Q: What does r2SCAN meta-GGA give for Rb2MnVO4 in I-4?
A: The max. atomic moment is 3.85 Bohr magnetons, the magnetization is 0.34 T and the energy change from FM to the most stable non-FM ordering is -24 meV per magnetic atom.

Q: What does r²SCAN+rVV10 give for orthorhombic TaO2Br in Cmcm, orthorhombic?
A: The net spin moment is 0.00 μ_B/atom.